[DFT (r2SCAN)] Ba₇Sb₃O₂ (I4/mmm, no. 139): ρ_calc = 5.44 g/cm3, energy relative to competing phases = 29 meV atom⁻¹, cohesive energy = 4.07 eV atom⁻¹, density of states at the Fermi energy = 0.39 per eV per atom
[hybrid DFT (HSE06)] Cu8Ti15GeO40 (P1): ρ_calc = 4.79 g/cm3, energy relative to competing phases = 61 meV atom⁻¹
[DFT (r2SCAN)] SrPt₂In₅ (Immm, no. 71): ρ_calc = 9.24 g/cm3, energy relative to competing phases = 25 meV atom⁻¹, cohesive energy = 3.77 eV atom⁻¹, density of states at the Fermi energy = 0.27 per eV per atom
[DFT (r2SCAN)] Mo₂AlGe₃ (P3₂12, no. 153): ρ_calc = 8.09 g/cm3, energy relative to competing phases = 13 meV atom⁻¹, cohesive energy = 4.61 eV atom⁻¹, density of states at the Fermi energy = 0.32 per eV per atom